[evGW0@PBEsol] Ga3AlPAs3 (No. 25): theoretical smallest direct gap = 1.919 eV
[evGW0@r²SCAN] aluminium tetraoxycarbide (No. 36), +2.25% shear deformation between [010] and [100]: theoretical smallest direct gap = 6.496 eV, median energy of the optical transitions = 12.04 eV
[r2SCAN] Cd3Be5S4Se4 (No. 156), pressurized to 4 GPa: theoretical smallest direct gap = 1.137 eV
[r²SCAN+D4] C6H8I4Hg2N2 (No. 2): theoretical smallest direct gap = 2.617 eV
[r2SCAN] sodium metaantimonate (No. 63), +2% uniaxial deformation along [010], cell otherwise fixed: theoretical smallest direct gap = 1.400 eV; vs experiment: unstrained NaSbO3 (ilmenite, R-3): band gap 3.6 eV
[HSE06+D3(BJ)] C12H12CrO6 (No. 146), pressurized to 1.5 GPa: theoretical smallest direct gap = 4.478 eV
[PBEsol0] GaSeBr7 (No. 7), ε_[100] = -1%, uniaxial: theoretical smallest direct gap = 3.867 eV
[r2SCAN] InAl3As2P2 (No. 6): theoretical smallest direct gap = 1.870 eV
[r²SCAN0] 3R-copper aluminum dioxide, ε_[0001] = -2%, uniaxial: theoretical smallest direct gap = 4.994 eV
[r2SCAN] Ti3Pt3Ge2Si (No. 44), (001) biaxial strain, ε = -1.6%: theoretical smallest direct gap = 1.236 eV
[HSE06] LuTaSe4 (No. 13), +1.8% shear deformation between [001] and [010]: theoretical smallest direct gap = 1.236 eV, hole mass (harmonic mean over directions) = 0.328 m_e
[CAM-B3LYP] CdInAlSe4 (No. 82): theoretical smallest direct gap = 4.830 eV
[r2SCAN] InGa5Al2As8 (No. 5), pressurized to 3 GPa: theoretical smallest direct gap = 1.321 eV
[HSE06@PBE] NaLaHf2O6 (P4/mmm): theoretical smallest direct gap = 5.599 eV
[OFR2] BaZrSn2O6 (No. 99): theoretical smallest direct gap = 2.912 eV
[mBJ] copper aluminium disulphide (No. 166): theoretical smallest direct gap = 2.358 eV; vs experiment: CuAlS2 (chalcopyrite, I-42d): band gap 3.5 eV
[HSEsol] CdAl4As2P2S (No. 6), (001) biaxial strain, ε = +0.75%: theoretical smallest direct gap = 2.270 eV
[vdW-DF-C09] Li4CuCl5 (No. 160): theoretical smallest direct gap = 2.166 eV
[HSE06] Ca2ZnO3 (P-3m1): theoretical smallest direct gap = 4.836 eV
[DD-PBE0] BaPbIn4O8 (Pm): theoretical smallest direct gap = 4.078 eV
[HSE06] Mg2SnSiN4 (No. 121), pressurized to 1.5 GPa: theoretical smallest direct gap = 3.329 eV, hole mass (harmonic mean over directions) = 1.316 m_e
[rMS-RPBEl] inverse perovskite Sr3GeO (No. 62), ε_[010] = -1.2%, uniaxial: theoretical smallest direct gap = 0.525 eV
[DD-RSH-CAM] K2CaTa2O7 (No. 139): theoretical smallest direct gap = 5.812 eV
[TPSSh] C8H8Br4 (No. 14), (001) biaxial strain, ε = +0.75%: theoretical smallest direct gap = 4.365 eV